formula & space group & system & theory & ΔE$_{ads}$ of undissociated CH$_4$ at the r²SCAN level [eV] \\
\hline
Pb$_2$Ni$_2$ZrSc & #160 & (0001) surface & r2SCAN & -0.21 \\
ScCuSn & P63mc & (10-12) surface & r2SCAN & -0.23 \\